First-principles data

compound & symmetry & functional & absorption cross section per unit volume of a small sphere in water from 400 to 700 nm [μm²/μm³] & absorption cross section per unit volume of a small sphere in water from 700 to 1350 nm [μm²/μm³] \\
\hline
Nb$_{12}$PtAl$_3$ & Pmmm & r²SCAN & 11 & 3.6 \\
Au3Cd & Pm-3m & r²SCAN & 27 & 0.86 \\
Pd$_6$GeSb & P4/mmm & r²SCAN & 12 & 2.6 \\
Yb$_2$MgSi$_2$ & P4/mbm & r²SCAN & 14 & 9.6 \\
RhZn & C2/m & r²SCAN & 15 & 4.0 \\
Nb$_{14}$ZnSn & P4/mmm & r²SCAN & 12 & 3.3 \\
CuAgZnAl & P4mm & r²SCAN & 11 & 4.5 \\
Zr6AgAu & Pm-3 & r²SCAN & 16 & 3.2 \\
Au$_2$In$_3$ & P6$_3$/mmc & r²SCAN & 9.9 & 3.2 \\
Rb2RhBr2Cl4 & I4/mmm & r2SCAN+rVV10 & 4.8 & 1.4 \\
La$_4$GeAs$_2$S & P2/m & r2SCAN+rVV10 & 13 & 7.8 \\
La$_2$Ir$_4$SnGe$_3$ & P-4m2 & r²SCAN & 16 & 5.5 \\
ZrRhZn & Cmcm & r²SCAN & 14 & 6.2 \\
SrMg$_2$Ga$_6$ & Immm & r²SCAN & 9.3 & 4.7 \\
La$_3$Zn$_8$Al$_3$ & Immm & r²SCAN & 15 & 4.1 \\
PaRu3H & Pm-3m & r²SCAN & 14 & 3.9 \\
Ta$_2$V$_3$Cu & P6$_3$/mmc & r²SCAN & 12 & 4.0 \\
Zr$_6$Cu$_7$Zn$_{16}$ & Fm-3m & r²SCAN & 18 & 4.4 \\
LaMg2Sn2 & P4/mmm & r²SCAN & 16 & 5.4 \\
UNpFeIr & F-43m & r²SCAN & 8.2 & 2.0 \\
Ta6Si5 & Ibam & r²SCAN & 12 & 4.8 \\
IrPt & R-3m & r²SCAN & 8.4 & 1.5 \\
YRh5P2 & Immm & r²SCAN & 14 & 4.0 \\
Sr$_6$RhIr & Amm2 & r2SCAN+rVV10 & 29 & 8.1 \\
La$_2$Zn$_3$In$_2$ & C2/m & r²SCAN & 16 & 5.2 \\
C$_{20}$H$_{20}$F$_6$PS$_{12}$ & P1 & r2SCAN+rVV10 & 3.5 & 2.3 \\
HgSb$_2$ & I4$_1$/amd & r2SCAN+rVV10 & 7.7 & 2.1 \\
Ag$_4$ZnIn$_2$ & C2/m & r²SCAN & 12 & 2.5 \\
Ca6Mg5Zn & Cmmm & r²SCAN & 35 & 7.9 \\
LaAuAl & P-6m2 & r²SCAN & 22 & 6.1 \\
AgIn$_3$Bi$_2$ & Cmcm & r2SCAN+rVV10 & 7.6 & 2.3 \\
W$_3$PdB$_3$ & Cmcm & r²SCAN & 11 & 4.0 \\